Calculated properties

An O atom (bonded to 2 In and 1 Ga at 1.88 to 2.15 Å) in amorphous mixed oxide of indium, gallium and zinc in the atomic proportions 2:1:2 (defect-free, quenched sample 1) was studied in DFT (r2SCAN) (remark: such values missed their lab check; a learned potential made the glass), where its C_Q(¹⁷O) equals 4.06 MHz and its quadrupolar asymmetry equals 0.66.

an interstitial Li atom in amorphous hydrogenated silicon carbonitride, a-SiCN:H, containing 21 at.% H (charge +1, mean over cells) was studied in DFT (r2SCAN) (remark: the glass is a bond-switching model), where its Bader charge of Li at the highest-energy point of the migration path equals 0.89 e, its N↑ − N↓ at the saddle point of migration equals 0 μB, its distance between Li and the closest neighboring atom in the activated state of migration equals 1.75 angstrom and its transition-state strain energy of the glass matrix for migration equals 0.12 eV.

An As monovacancy in B3 aluminum arsenide (in its lowest form at each charge) was studied in DD-r²SCAN (remark: not checked against measurements), where its elastic dipole P at charge +3, Fermi level at the valence band maximum, with Pij = P δij (positive for expansion of the host) equals 9.0 eV.

The etch step (*O)SiF3 + CF2(g) → SiF3-CF2-*O (CF2 inserting into the Si-O back bond; once the site has reacted with 2 HF) on OH-terminated a-SiO2, 4.1 OH/nm² (at a site where one Si atom starts bonded to F at 1.56, F at 1.57, F at 1.57, O at 1.60 Å, 1.45 nm² cell) was studied in ωB97M-V//r²SCAN+rVV10 with a CCSD(T) cluster correction (remark: not checked against measurements; one patch of a glass that a learned potential made; one site of one small amorphous model; the surface is metastable, as it has a lower form), where its ΔE_ads before reaction (negative if bound) equals -0.37 eV and its ΔE_rxn (separated reactants → product) equals -0.56 eV.

Within a collision-limit estimate on CCSD(T)//PBE0-D3(BJ), the gas-phase reaction SiCl3(OCH2CF3) → SiCl3 + OCH2CF3 (remark: not checked against measurements) is found to have a log10(k∞,max/s⁻¹) at 200 °C of -34.8, a log10(k∞,max/s⁻¹) at 300 °C of -25.2 and a log10(k∞,max/s⁻¹) at 400 °C of -18.5.

gaseous TaCl2(OEt) (name: dichloro(ethoxo)tantalum) was studied in ωB97X-D3(BJ), where its distance between the central Ta atom and a coordinating Cl atom equals 2.278 angstrom, its Ta–O separation equals 1.821 angstrom, its ∠Cl–Ta–Cl equals 123 degrees, its smallest ∠(Cl–Ta–O) equals 118 degrees and its maximum Cl-Ta-O angle equals 119 degrees.

Within r²SCAN-D4//ωB97X-D3(BJ), gaseous SH(NEt2) (name: (diethylamido)hydridosulfur) (remark: not checked against measurements) is found to have an IP_vert of 8.65 eV, a first adiabatic ionization energy of 7.32 eV, an AEA (anion consists of loosely bound fragments) of 0.49 eV and an anion VDE (anion is a weakly bound complex of fragments) of 2.57 eV.

a free-standing (110) film of 8 cation layers cut from monoclinic (P21/c) HfO2 (with 1 NH3 taken up on each face per 38 Å² cell) was studied in PBEsol on r²SCAN+rVV10 geometries (remark: not checked against measurements; sensitive to the arrangement of H), where its size of the vacuum-level shift from one face to the other equals 0.00 eV.

Within r²SCAN+rVV10//rev-vdW-DF2, adsorbed AlF on the (211) surface of rhodium (1.07 nm² cell) (remark: not checked against measurements; the surface itself rearranges; the slab's lower magnetic state isn't used) is found to have an average adsorption energy per adsorbate at a coverage of 16.9 nm⁻² (negative if bound) of -4.00 eV.

gaseous Ru(EtCp)(CO)2⁻ (singlet, anion of: dicarbonyl(ethylcyclopentadienyl)ruthenium) was studied in ωB97X-D3(BJ), where its minimum Ru–C distance between central atom and ligand equals 1.833 angstrom, its longest centre–ligand distance r_max(Ru–C) equals 2.300 angstrom, its ∠C–Ru–C equals 88 degrees, its smallest C-Ru-EtCp angle equals 135 degrees and its largest C-Ru-EtCp angle equals 137 degrees.

Within DFT (r2SCAN), an In atom (neighbours O at 2.16, 2.17, 2.20, 2.21, 2.28 and 2.29 Å; nearest metal Zn at 3.09 Å; 4.8 Å from the defect) at an O vacancy (charge +1; the missing O was bonded to 1 Ga and 2 Zn; nearest metals Ga at 1.8 Å, Zn at 2.0 Å, Zn at 2.8 Å, Zn at 3.0 Å and Zn at 3.3 Å) in amorphous mixed oxide of indium, gallium and zinc in the atomic proportions 2:1:1 (remark: not checked against measurements; a learned potential made the glass; this method's Ga and In couplings were 30 to 70% too small in two measured radicals; the isotropic part lacks core polarization; this form is never the stable one in HSE06) is found to have an A_iso(¹¹⁵In) of 31.8 MHz, a smallest-magnitude principal value of the ¹¹⁵In hyperfine tensor of 30.1 MHz, a principal hyperfine parameter Aii of ¹¹⁵In (second largest in magnitude) of 30.5 MHz and a ¹¹⁵In A-tensor principal value (largest by absolute value) of 34.8 MHz.

Within r²SCAN on HSE06 geometries, an oxygen divacancy in A-type lanthanum oxide (charge +1, spin 1/2, on the O site with 6 La at a mean 2.73 Å and the O site with 4 La at a mean 2.39 Å, about Cs symmetry, nucleus: La with 6 O at 2.33 to 2.76 Å, 3.75 Å from the atom with the most spin) (remark: hardly checked against measurements for such a metal; the orbital term is left out, and may be large; the isotropic part lacks core polarization) is found to have an A_iso(¹³⁹La) of -142 MHz and a ¹³⁹La dipolar hyperfine term A_dip (A∥ = A_iso + 2A_dip) of -13.2 MHz.

A surface Si atom (bonded to O, Si and Ge, and to O of the adsorbate; 1.4 Å below the adsorbate-free surface's top heavy atom) beside reacted acetic acid (inserted into a surface Ge-Si bond) on (OH + H)/Si0.5Ge0.5(100) (Si–OH and Ge–H on each dimer, alternate sides of the row) (coverage 0.82 per nm²) was studied in r²SCAN ΔSCF on r²SCAN+rVV10 geometries (remark: one random arrangement of the alloy; other products may be lower), where its EB(Si 2p3/2) (adsorbate-free surface E_vac = 0, calibrated to one experimental line) equals 105.28 eV, its Si 2p3/2 core-level shift with respect to the substrate line equals 1.65 eV, its initial-state term of ΔEB(Si 2p3/2) relative to the substrate line equals 0.88 eV and its Si 2p3/2 final-state shift vs. the substrate line equals 0.77 eV.

Cl substituting for Si at the Σ9 (221)[1-10] symmetric tilt grain boundary in fluorite CoSi2 (most stable site, one solute atom per 1.27 nm²) was studied in DFT (r2SCAN), where its shortest Cl-Co distance from the solute equals 2.16 angstrom, its shortest Cl-Si distance from the solute equals 2.31 angstrom, its net atomic charge of the Cl solute (Bader) equals -0.68 e and its site volume of the Cl solute from Voronoi tessellation equals 15.3 Å³.

Within hybrid DFT (HSE06), N migration by the vacancy mechanism in α-Al2O3 (space group R-3c) (path: the lowest for long-range travel, on O's site, paired with a vacancy of O, charge -1) (remark: a rival form or path lies close; a loosely converged saddle; not checked against measurements) is found to have a volume of migration, defined as +∂Em/∂p of 5.5 Å³, a dE_m/dε for in-plane biaxial strain, (001) plane (ε > 0 in tension) of -191 meV/%, a lowest (signed) strain coefficient of the migration energy among orientations, under uniaxial tension along [100] of -83 meV/% and an upper limit over orientations of the slope of hopping barrier versus tensile strain, uniaxial loading along [100] of -58 meV/%.

Within scalar-relativistic r²SCAN, an isolated pair of neutral Si and Zr atoms (lowest electronic state found, classical scattering by the repulsive part of the potential, by centre-of-mass energy) (remark: not checked against measurements) is found to have a momentum transfer cross-section σmt at a collision energy of 100 eV of 3.86 Å², a momentum transfer cross-section σmt at a collision energy of 300 eV of 2.27 Å², a momentum transfer cross-section σmt at a collision energy of 1000 eV of 1.08 Å² and a momentum transfer cross-section σmt at a collision energy of 3000 eV of 0.512 Å².

Within rev-vdW-DF2//r²SCAN+rVV10, the reaction 1/2 F2(g) → F(surface) on initially bare Mo(110), after adsorbing 10.7 F per nm² (0.84 nm² cell) (remark: r2SCAN+rVV10 missed its lab check) is found to have an avg. reaction energy, zero to current coverage of -4.02 eV and an average reaction energy from 7.2 per nm² to this coverage of -3.88 eV.

the reaction SiHF2* → SiF2* + H* on Si-terminated IrSi(011) (axes b < a < c) was studied in harmonic transition-state theory on optB88-vdW//rev-vdW-DF2 (remark: the same calculation in rev-vdW-DF2 missed its lab check on barriers; the barrier may be far too high, as the path may not begin at the reactant's lowest pose), where its log10(kf/s⁻¹) at 200 °C equals 7.9, its log10(kf/s⁻¹) at 300 °C equals 8.7, its log10(kf/s⁻¹) at 400 °C equals 9.2 and its log10 of the reverse rate constant in s⁻¹ at 300 °C, per site at unit coverages equals 6.4.

MgO (halite structure) ((001) film at +1% biaxial strain, space group I4/mmm, pseudocubic axes a ≤ b, single domain at 0 K and fixed strain) was studied in r²SCAN+rVV10 with PBEsol's Born charges and ε∞ (remark: not checked against measurements; r2SCAN+rVV10 misses the rise in permittivity seen in real (Be,Mg)O films), where its large-signal out-of-plane permittivity over ±1 MV/cm equals 8.69, its induced polarization along the film normal at E = 1 MV/cm equals 0.68 μC/cm² and its energy stored per unit volume at a through-thickness field of 1 MV/cm equals 0.34 J/cm³.

a C vacancy near the interface of SiO2 on 4H-SiC(11-20) (5.3 Å into the 4H-SiC from interface 2, at a site bonded to 4 Si) was studied in DFT (r2SCAN) (remark: one site in one model; a metastable level in HSE06; the same calculation in HSE06 missed its lab check), where its 0/-1 CTL referenced to the 4H-SiC VBM equals 2.34 eV and its -1/-2 CTL referenced to the 4H-SiC VBM equals 2.37 eV.

Within DFT (r2SCAN), Ti in an interstitial position in YAG (YAG) (remark: the spin is unsure; a lower state may be missing) is found to have an on-site magnetic moment of Ti in the +2 charge state, integrated over the PAW sphere of 1.48 μB, an on-site magnetic moment of Ti in the +1 charge state, integrated over the PAW sphere of 1.71 μB and an on-site magnetic moment of Ti in the 0 charge state, integrated over the PAW sphere of 1.62 μB.

zincblende AlN with 8.33% La cation substitution (stress-free, one quasi-random Al44La4N48 cell) was studied in r²SCAN+rVV10 (remark: not checked against measurements), where its unit-cell edge length a equals 4.462 angstrom.

The etch step *Sr + *OH + HCl(g) + H2O(g) → *Sr-Cl + H2O(g) + H2O(g) (HCl turning OH into H2O, with H2O as the proton's relay, with its Cl going to Sr) on hydroxylated tetragonal SrTiO3(001), SrO-ended, with 3.3 OH that bridge two Sr and 3.3 lattice OH per nm² (1.21 nm² cell) was studied in r²SCAN+rVV10 (remark: the surface is metastable, as it has a lower form), where its length of the Sr–Cl bond formed in the reaction, in the product geometry equals 2.99 angstrom.

breakdown of Si2 already adsorbed on mixed aluminum/rhodium-terminated RhAl(110) into 2 adsorbed silicon atoms was studied in harmonic transition-state theory on r²SCAN+rVV10//rev-vdW-DF2 (remark: the same calculation in rev-vdW-DF2 missed its lab check on barriers), where its log10 of the reverse rate constant in s⁻¹ at 300 °C, per site at unit coverages equals 11.0.

Within RPBE//r²SCAN+rVV10, the reaction H2(g) + Cl* → H* + HCl(g) (exchange with a surface group; the two bonds swap partners) at a surface Si atom on Cl-terminated Si(001)-(2×1) (2.36 nm² cell) (remark: not checked against measurements) is found to have an adsorption energy of the reactant before it reacts (negative values mean binding) of 0.01 eV, an E_rxn (separated products vs. separated reactants) of 0.49 eV, an energy of reaction from isolated reactants to adsorbed products, before any product desorbs of 0.54 eV and a product desorption energy of -0.05 eV.

Within DFT (r2SCAN), an O atom (bonded to 3 In; 2.58 Å from the defect) at an O vacancy holding one H (charge -1; as H on metal; the missing O was bonded to 3 In; nearest metals In at 1.5 Å, In at 2.1 Å, In at 2.4 Å, Zn at 2.4 Å and In at 3.6 Å) in amorphous In-Zn oxide (In:Zn = 2:1) (remark: not checked against measurements; a learned potential made the glass; it may ionize in a larger cell; metals trap two of the electrons, and in HSE06 such forms are almost never as stable as charge +1; includes a lasting rearrangement of the glass; without the cell's charged background, about 0.2 eV higher per unit of positive charge; with the core hole its sign may differ) is found to have a ΔEB(O 1s, initial state) with respect to the pristine-film O average of 0.03 eV and an initial-state oxygen 1s core-electron binding energy minus that of the same atom without the defect of 0.36 eV.

Within hybrid DFT (HSE06), NaTl-type CdLi (r2SCAN structure) is found to have a ballistic-limit conductance per cross-sectional area, current crossing the (001) plane of 0.752 ×10¹⁵ S/m², a ballistic-limit conductance per cross-sectional area, current crossing the (110) plane of 0.730 ×10¹⁵ S/m² and a ballistic-limit conductance per cross-sectional area, current crossing the (111) plane of 0.756 ×10¹⁵ S/m².

The reaction O-SiH2(NHtBu)* + H2O → O-SiH2(OH)* + tBuNH2 (co-reactant's ligand exchange; following O-H* + SiH2(NHtBu)2 → O-SiH2(NHtBu)* + tBuNH2; the grafted Si is bonded to one O of the surface) on amorphous InGaZnO4 with 6.9 OH per nm² (1.16 nm² cell) was studied in transition-state theory on ωB97M-V//r²SCAN+rVV10 (remark: r2SCAN+rVV10 missed its lab check on barriers; one patch of a glass that a learned potential made), where its log10 of the rate coefficient in s⁻¹ for crossing the barrier out of the adsorbed state at 300 °C equals 7.7 and its log10 of the rate coefficient in s⁻¹ for crossing the barrier out of the adsorbed state at 400 °C equals 8.4.

Ti migration by the vacancy mechanism in hcp Co (space group P63/mmc) (path: the lowest for long-range travel, on Co's site, paired with a vacancy of Co) was studied in DFT (PBEsol) (remark: a rival form or path lies close; the same calculation in RPBE missed its lab check), where its volume of migration, defined as +∂Em/∂p equals 1.8 Å³, its dE_m/dε for in-plane biaxial strain, (001) plane (ε > 0 in tension) equals -19 meV/%, its lowest (signed) strain coefficient of the migration energy among orientations, under uniaxial tension along [100] equals -48 meV/% and its upper limit over orientations of the slope of hopping barrier versus tensile strain, uniaxial loading along [100] equals 57 meV/%.

Within hybrid DFT (HSE06), interstitial O in amorphous In-Zn oxide (In:Zn = 5:1) (at a site where it rests at charge 0 as a peroxide ion, with O bonded to In at 2.13 Å, In at 2.21 Å, and O bonded to In at 2.14 Å, In at 2.33 Å, In at 2.63 Å) (remark: a learned potential made the glass; not checked against measurements, and a related check on crystals missed; one site in one model) is found to have a (0/2−) charge transition level above the VBM of 1.38 eV.

Within DFT-LDA, polar o-ZrO2 with 6.25% of the cations replaced by Ge ((111) film at +1% biaxial strain, one quasi-random Zr30Ge2O64 cell, single domain, axis 1 the long one and 3 along the polarization as counted from fluorite) (remark: not checked against measurements) is found to have an elastic constant C44 of 79 GPa, an elastic constant C55 of 66 GPa and an elastic constant C66 of 104 GPa.

A substitutional Mg impurity at the Ge site in alpha-quartz germanium dioxide was studied in DFT (r2SCAN) (remark: this charge state isn't settled), where its Mg–O nearest-neighbour bond length for charge +4 equals 2.05 angstrom, its magnesium displacement from the lattice site in the +4 charge state equals 2.46 angstrom, its Mg–O nearest-neighbour bond length for charge +3 equals 1.88 angstrom, its magnesium displacement from the lattice site in the +3 charge state equals 2.17 angstrom, its Mg–O nearest-neighbour bond length for charge -1 equals 1.88 angstrom and its magnesium displacement from the lattice site in the -1 charge state equals 0.37 angstrom.